Relaxed structures from a DFT study of interstitial Mg at the perfect screw dislocation in BN (F-43m)

They can include metastable forms and reference structures, such as a clean host or a free molecule. Learned potentials proposed many of the starting structures, and made any amorphous part.

The defect in the perfect supercell (B288MgN288, charge -1), relaxed in r2SCAN:
577
Lattice="13.2641 -12.5055 0 13.2641 12.5055 0 0 0 10.2107" pbc="T T T"
N 13.268 -10.926 -0.001
B 14.741 -10.413 0
N 14.738 -8.851 0
N 10.315 -8.833 0.002
B 11.792 -8.318 0.001
B 16.21 -8.337 0.001
N 7.366 -6.762 -0.001
N 11.791 -6.762 0
N 16.209 -6.773 0.002
B 17.678 -6.259 0.005
B 8.84 -6.241 0
B 13.264 -6.245 0
N 8.841 -4.684 -0.001
N 13.265 -4.686 0
N 17.677 -4.69 0.006
B 10.315 -4.165 0
B 14.738 -4.167 0.001
B 19.134 -4.169 0.018
N 5.892 -2.606 -0.001
N 10.316 -2.608 0
N 14.741 -2.607 0
N 19.159 -2.603 0.001
N 23.598 -2.562 0.01
B 7.366 -2.087 0
B 11.791 -2.088 0.001
B 16.212 -2.084 0.001
B 20.627 -2.064 0.009
N 2.947 -0.519 -0.001
N 7.366 -0.528 0
N 11.793 -0.532 0.001
N 16.215 -0.523 0
N 20.631 -0.499 0.003
B 4.419 -0.003 0
B 8.842 -0.011 0.001
B 13.268 -0.012 0.002
B 17.685 0.004 0
B 22.09 0.077 0.027
N 8.841 1.545 0.003
N 13.271 1.543 0.004
N 4.419 1.56 0
N 17.686 1.565 -0.001
N 22.096 1.614 0.014
B 5.892 2.073 0.001
B 10.32 2.059 0.004
B 14.742 2.075 0.002
B 19.156 2.095 0.001
B 23.581 2.121 0.005
N 5.89 3.636 0.002
N 10.321 3.612 0.009
N 14.744 3.636 0.003
N 19.157 3.656 -0.001
B 7.365 4.143 0.003
B 11.804 4.124 0.016
B 16.213 4.166 0
B 20.628 4.186 0.001
N 7.361 5.712 0.004
N 11.805 5.674 0.036
N 16.215 5.729 0
B 8.842 6.19 0.007
B 13.273 6.229 0.008
B 17.684 6.255 -0.001
N 8.842 7.792 0.004
N 13.273 7.808 0.005
B 14.744 8.334 0.001
B 11.813 10.442 0
B 10.377 8.249 0.131
B 12.529 -10.407 1.276
N 16.947 -8.858 1.277
N 12.527 -8.846 1.276
B 9.576 -8.317 1.278
B 14.001 -8.33 1.276
N 9.577 -6.761 1.276
N 14.001 -6.768 1.277
N 18.421 -6.777 1.278
B 15.473 -6.251 1.278
B 6.628 -6.244 1.275
B 11.052 -6.243 1.276
N 6.629 -4.684 1.275
N 11.053 -4.685 1.276
N 15.474 -4.689 1.278
N 19.896 -4.692 1.278
B 8.103 -4.164 1.276
B 12.527 -4.167 1.277
B 16.943 -4.168 1.281
B 21.364 -4.168 1.295
N 3.683 -2.604 1.275
N 8.104 -2.606 1.276
N 12.529 -2.609 1.277
N 16.95 -2.605 1.278
N 21.373 -2.6 1.273
B 5.156 -2.084 1.275
B 9.579 -2.087 1.277
B 14.003 -2.088 1.277
B 18.42 -2.08 1.28
B 22.842 -2.062 1.287
N 0.738 -0.513 1.275
N 5.156 -0.523 1.276
N 9.58 -0.53 1.277
N 14.005 -0.531 1.277
N 18.422 -0.517 1.277
N 22.84 -0.495 1.276
B 2.212 0.004 1.276
B 6.63 -0.006 1.277
B 11.056 -0.012 1.278
B 15.477 -0.004 1.277
B 19.891 0.014 1.28
B 24.32 0.022 1.277
N 11.058 1.544 1.28
N 2.211 1.567 1.276
N 6.63 1.556 1.277
N 15.479 1.557 1.276
N 19.892 1.577 1.278
N 24.316 1.583 1.275
B 3.684 2.083 1.276
B 8.106 2.07 1.278
B 12.535 2.063 1.282
B 16.949 2.084 1.276
B 21.362 2.117 1.283
N 8.105 3.632 1.279
N 12.538 3.617 1.284
N 16.951 3.647 1.276
N 21.364 3.671 1.279
B 9.585 4.141 1.283
B 5.157 4.162 1.278
B 14.008 4.154 1.28
B 18.42 4.175 1.276
N 9.583 5.71 1.285
N 14.01 5.721 1.279
N 18.422 5.736 1.275
B 6.63 6.241 1.282
B 11.072 6.199 1.3
B 15.479 6.248 1.277
N 11.077 7.79 1.321
N 15.478 7.815 1.276
B 12.556 8.335 1.288
B 16.948 8.338 1.275
N 12.533 9.906 1.277
B 14.007 10.426 1.276
N 25.053 -0.507 2.549
B 13.265 -12.496 2.552
N 13.263 -10.932 2.551
B 14.738 -10.416 2.552
N 14.737 -8.853 2.552
N 10.314 -8.842 2.551
B 11.789 -8.325 2.552
B 16.211 -8.336 2.553
N 7.365 -6.761 2.552
N 11.789 -6.765 2.552
N 16.211 -6.773 2.553
B 17.683 -6.255 2.555
B 8.839 -6.241 2.552
B 13.263 -6.247 2.553
N 8.84 -4.684 2.552
N 13.264 -4.688 2.553
N 17.686 -4.69 2.554
B 5.892 -4.165 2.551
B 10.315 -4.165 2.552
B 14.737 -4.168 2.554
B 19.158 -4.168 2.559
N 5.893 -2.604 2.551
N 10.316 -2.607 2.553
N 14.74 -2.608 2.553
N 19.161 -2.603 2.553
N 23.581 -2.595 2.552
B 2.947 -2.082 2.552
B 7.367 -2.085 2.552
B 11.791 -2.088 2.553
B 16.212 -2.084 2.554
B 20.632 -2.076 2.558
N 2.947 -0.518 2.551
N 7.367 -0.525 2.552
N 11.793 -0.532 2.553
N 16.214 -0.523 2.553
N 20.631 -0.511 2.551
B 4.42 -0.001 2.552
B 8.843 -0.008 2.553
B 13.268 -0.011 2.553
B 17.684 0.003 2.553
B 22.103 0.023 2.554
N 13.272 1.544 2.553
N 4.42 1.562 2.552
N 8.843 1.552 2.553
N 17.685 1.566 2.552
N 22.102 1.586 2.551
B 5.894 2.078 2.553
B 10.321 2.069 2.555
B 14.742 2.076 2.553
B 19.155 2.095 2.553
B 23.578 2.104 2.552
N 5.894 3.642 2.553
N 10.321 3.629 2.555
N 14.745 3.638 2.552
N 19.156 3.657 2.552
B 11.802 4.146 2.56
B 7.37 4.157 2.556
B 16.214 4.167 2.552
B 20.627 4.187 2.552
N 7.369 5.724 2.555
N 11.799 5.711 2.554
N 16.217 5.73 2.55
B 8.849 6.237 2.563
B 13.273 6.239 2.558
B 17.685 6.255 2.551
N 8.846 7.813 2.556
N 13.273 7.814 2.554
N 17.685 7.818 2.551
B 10.322 8.335 2.585
B 14.743 8.336 2.555
N 14.739 9.904 2.552
B 11.794 10.431 2.556
B 12.527 -10.407 3.827
N 16.947 -8.858 3.828
N 12.526 -8.846 3.827
B 9.576 -8.319 3.826
B 14.001 -8.33 3.828
N 9.577 -6.761 3.827
N 14.001 -6.769 3.828
N 18.419 -6.777 3.829
B 15.474 -6.251 3.829
B 6.627 -6.243 3.828
B 11.052 -6.243 3.828
N 6.629 -4.684 3.828
N 11.052 -4.685 3.828
N 15.475 -4.689 3.829
N 19.897 -4.692 3.831
B 8.103 -4.164 3.828
B 12.527 -4.167 3.829
B 16.948 -4.168 3.829
B 21.374 -4.171 3.836
N 3.683 -2.603 3.828
N 8.104 -2.606 3.828
N 12.528 -2.608 3.829
N 16.95 -2.605 3.829
N 21.371 -2.599 3.829
B 5.155 -2.084 3.828
B 9.579 -2.087 3.828
B 14.003 -2.087 3.829
B 18.423 -2.081 3.83
B 22.844 -2.062 3.832
N 0.736 -0.511 3.827
N 5.156 -0.522 3.828
N 9.58 -0.529 3.828
N 14.005 -0.529 3.829
N 18.422 -0.517 3.828
N 22.839 -0.494 3.82
B 2.21 0.004 3.828
B 6.63 -0.005 3.829
B 11.056 -0.01 3.828
B 15.476 -0.003 3.829
B 19.892 0.011 3.828
B 24.316 0.021 3.826
N 11.058 1.545 3.827
N 2.21 1.568 3.828
N 6.63 1.556 3.829
N 15.478 1.558 3.829
N 19.892 1.575 3.826
N 24.315 1.583 3.825
B 3.683 2.084 3.828
B 8.106 2.073 3.83
B 12.535 2.069 3.826
B 16.948 2.086 3.829
B 21.363 2.111 3.823
N 8.104 3.635 3.829
N 12.539 3.616 3.821
N 16.949 3.648 3.828
N 21.364 3.668 3.824
B 5.156 4.163 3.829
B 9.585 4.152 3.833
B 14.004 4.16 3.827
B 18.419 4.175 3.828
N 9.583 5.716 3.83
N 14.016 5.724 3.822
N 18.42 5.737 3.828
B 6.629 6.244 3.832
B 15.475 6.249 3.826
N 11.058 7.82 3.829
N 15.479 7.817 3.827
B 12.53 8.338 3.835
B 16.947 8.338 3.828
N 12.528 9.912 3.827
B 14.001 10.428 3.829
B 11.077 6.226 3.86
B 13.266 -12.488 5.103
N 13.265 -10.925 5.103
B 14.739 -10.413 5.104
N 14.738 -8.851 5.104
N 10.314 -8.836 5.101
B 11.79 -8.32 5.103
B 16.21 -8.336 5.104
N 7.365 -6.761 5.103
N 11.79 -6.763 5.104
N 16.21 -6.772 5.104
B 17.681 -6.256 5.104
B 8.839 -6.241 5.103
B 13.264 -6.246 5.104
N 8.84 -4.684 5.104
N 13.264 -4.687 5.105
N 17.683 -4.69 5.104
B 5.891 -4.165 5.104
B 10.315 -4.165 5.104
B 14.737 -4.167 5.105
B 19.155 -4.17 5.103
N 5.891 -2.605 5.104
N 10.316 -2.607 5.105
N 14.74 -2.607 5.105
N 19.161 -2.603 5.105
N 23.576 -2.564 5.099
B 2.944 -2.082 5.104
B 7.366 -2.086 5.104
B 11.791 -2.087 5.105
B 16.211 -2.084 5.104
B 20.636 -2.076 5.104
N 2.947 -0.518 5.103
N 7.366 -0.528 5.104
N 11.793 -0.53 5.105
N 16.213 -0.522 5.105
N 20.63 -0.506 5.1
N 25.054 -0.492 5.102
B 4.419 -0.002 5.104
B 8.842 -0.009 5.104
B 13.267 -0.008 5.104
B 17.684 0.004 5.104
B 22.098 0.049 5.088
N 8.841 1.547 5.104
N 13.27 1.547 5.103
N 4.419 1.561 5.104
N 17.685 1.566 5.104
N 22.097 1.603 5.091
B 5.891 2.075 5.105
B 10.321 2.068 5.101
B 14.739 2.079 5.104
B 19.155 2.096 5.102
B 23.578 2.114 5.098
N 5.889 3.638 5.105
N 10.32 3.617 5.098
N 14.742 3.64 5.104
N 19.156 3.657 5.103
B 7.363 4.149 5.106
B 11.8 4.171 5.096
B 16.21 4.168 5.104
B 20.627 4.187 5.101
N 7.357 5.718 5.104
N 11.824 5.682 5.056
N 16.212 5.73 5.104
B 8.842 6.215 5.103
B 13.237 6.232 5.101
B 17.681 6.255 5.104
N 8.849 7.808 5.107
N 13.272 7.821 5.098
N 17.683 7.818 5.104
B 14.734 8.336 5.101
B 10.331 8.359 5.101
N 14.738 9.907 5.103
B 11.791 10.445 5.105
N 22.823 -0.43 6.347
N 11.11 7.879 6.287
B 12.533 -10.394 6.378
N 16.945 -8.859 6.381
N 12.529 -8.838 6.379
B 9.577 -8.315 6.377
B 14.003 -8.325 6.38
N 9.577 -6.759 6.38
N 14.002 -6.766 6.381
N 18.413 -6.781 6.381
B 6.627 -6.244 6.38
B 11.053 -6.242 6.38
B 15.474 -6.25 6.38
N 6.628 -4.685 6.38
N 11.053 -4.684 6.381
N 15.474 -4.688 6.38
N 19.887 -4.696 6.379
B 8.102 -4.165 6.38
B 12.528 -4.165 6.381
B 16.944 -4.168 6.378
B 21.364 -4.184 6.358
N 3.68 -2.605 6.38
N 8.103 -2.607 6.381
N 12.529 -2.608 6.381
N 16.949 -2.605 6.38
N 21.379 -2.596 6.387
B 5.153 -2.086 6.38
B 9.578 -2.087 6.381
B 14.003 -2.087 6.381
B 18.419 -2.08 6.377
B 22.854 -1.991 6.366
N 0.744 -0.499 6.379
N 5.153 -0.526 6.38
N 9.579 -0.53 6.381
N 14.004 -0.528 6.381
N 18.422 -0.516 6.38
B 2.212 0.008 6.379
B 6.627 -0.01 6.381
B 11.055 -0.01 6.381
B 15.476 -0.002 6.381
B 19.892 0.017 6.373
B 24.322 0.054 6.372
N 6.624 1.546 6.381
N 11.056 1.544 6.38
N 2.213 1.572 6.38
N 15.477 1.559 6.381
N 19.893 1.579 6.377
N 24.319 1.605 6.375
B 3.683 2.083 6.38
B 8.098 2.059 6.381
B 12.532 2.069 6.377
B 16.947 2.086 6.38
B 21.361 2.121 6.37
N 8.089 3.607 6.381
N 12.536 3.618 6.376
N 16.948 3.648 6.381
N 21.364 3.673 6.376
B 9.57 4.112 6.364
B 5.152 4.157 6.381
B 13.999 4.158 6.379
B 18.419 4.175 6.38
N 9.511 5.627 6.359
N 14.003 5.719 6.379
N 18.42 5.736 6.38
B 6.621 6.23 6.381
B 15.468 6.248 6.378
N 15.472 7.815 6.379
B 16.943 8.337 6.38
B 12.531 8.358 6.365
N 12.534 9.94 6.38
B 14 10.439 6.379
B 10.891 6.266 6.667
B 10.402 7.504 7.516
B 19.137 -4.169 7.641
N 23.596 -2.24 7.629
B 20.622 -2.064 7.638
B 22.09 0.085 7.626
N 22.097 1.618 7.648
B 8.815 6.141 7.647
N 8.768 7.691 7.623
B 11.799 10.512 7.64
B 13.282 -12.46 7.654
N 13.278 -10.906 7.657
B 14.745 -10.404 7.656
N 10.316 -8.83 7.655
N 14.742 -8.845 7.657
B 11.793 -8.316 7.656
B 16.211 -8.334 7.657
N 7.365 -6.762 7.656
N 11.791 -6.76 7.657
N 16.21 -6.771 7.658
B 17.678 -6.259 7.656
B 8.84 -6.241 7.656
B 13.265 -6.244 7.657
N 8.84 -4.684 7.657
N 13.265 -4.686 7.658
N 17.678 -4.691 7.655
B 5.89 -4.166 7.657
B 10.315 -4.164 7.657
B 14.738 -4.166 7.657
N 5.891 -2.607 7.657
N 10.316 -2.607 7.658
N 14.74 -2.607 7.658
N 19.156 -2.602 7.654
B 2.943 -2.084 7.656
B 7.365 -2.087 7.657
B 11.791 -2.087 7.658
B 16.212 -2.083 7.657
N 2.945 -0.52 7.657
N 7.365 -0.53 7.658
N 11.792 -0.531 7.658
N 16.214 -0.522 7.657
N 20.632 -0.495 7.651
N 25.092 -0.431 7.657
B 4.417 -0.005 7.657
B 8.84 -0.012 7.658
B 13.267 -0.008 7.658
B 17.685 0.004 7.656
N 8.839 1.542 7.659
N 13.269 1.547 7.658
N 4.415 1.556 7.658
N 17.686 1.566 7.657
B 5.886 2.067 7.658
B 10.317 2.061 7.658
B 14.739 2.077 7.658
B 19.156 2.096 7.655
B 23.583 2.126 7.651
N 5.88 3.624 7.659
N 10.317 3.609 7.659
N 14.741 3.638 7.659
N 19.157 3.657 7.656
B 7.349 4.126 7.659
B 11.814 4.113 7.658
B 16.21 4.167 7.657
B 20.628 4.187 7.655
N 11.845 5.627 7.706
N 7.328 5.677 7.668
N 16.21 5.73 7.657
B 13.27 6.217 7.656
B 17.681 6.255 7.656
N 13.26 7.807 7.652
N 17.682 7.817 7.657
B 14.733 8.333 7.652
N 14.734 9.904 7.656
Mg 9.765 8.915 8.617
B 12.54 -10.386 8.933
N 16.944 -8.862 8.935
N 12.532 -8.834 8.934
B 9.577 -8.315 8.934
B 14.005 -8.323 8.934
N 9.578 -6.76 8.934
N 14.003 -6.764 8.934
N 18.407 -6.788 8.939
B 6.628 -6.244 8.933
B 11.053 -6.241 8.934
B 15.474 -6.249 8.935
N 6.628 -4.685 8.933
N 11.053 -4.684 8.934
N 15.475 -4.688 8.935
N 19.844 -4.716 8.941
B 8.103 -4.165 8.934
B 12.528 -4.166 8.934
B 16.944 -4.167 8.935
N 3.681 -2.606 8.933
N 8.103 -2.607 8.934
N 12.529 -2.608 8.934
N 16.95 -2.605 8.934
N 21.351 -2.564 8.925
B 5.154 -2.086 8.933
B 9.578 -2.088 8.934
B 14.003 -2.087 8.934
B 18.42 -2.079 8.933
B 22.867 -1.763 8.897
N 0.74 -0.508 8.933
N 5.154 -0.526 8.934
N 9.579 -0.532 8.935
N 14.005 -0.529 8.935
N 18.424 -0.516 8.933
B 2.212 0.004 8.933
B 6.628 -0.01 8.934
B 11.055 -0.012 8.935
B 15.476 -0.003 8.934
B 19.893 0.018 8.932
B 24.353 0.084 8.931
N 6.626 1.548 8.935
N 11.056 1.541 8.937
N 2.211 1.569 8.934
N 15.478 1.558 8.934
N 19.894 1.579 8.933
N 24.328 1.618 8.936
B 3.682 2.081 8.935
B 8.101 2.06 8.935
B 12.534 2.059 8.94
B 16.948 2.085 8.934
B 21.361 2.12 8.935
N 8.096 3.614 8.938
N 12.539 3.605 8.947
N 16.949 3.647 8.934
N 21.365 3.671 8.934
B 9.577 4.116 8.943
B 5.148 4.151 8.935
B 14.006 4.151 8.938
B 18.42 4.175 8.933
N 14.01 5.718 8.941
N 18.42 5.736 8.933
B 6.606 6.203 8.937
B 15.476 6.247 8.935
N 15.473 7.814 8.933
B 12.553 8.32 8.927
B 16.945 8.337 8.932
N 12.517 9.909 8.928
B 14 10.427 8.929
B 21.229 -4.257 8.95
N 22.829 -0.346 8.956
N 9.566 5.657 8.96
B 11.082 6.14 8.954
N 11.122 7.689 8.981
B 13.272 -12.489 10.209
B 5.892 -4.166 10.209
B 2.946 -2.083 10.209
N 25.059 -0.494 10.207
N 17.683 7.817 10.209
N 14.736 9.902 10.208
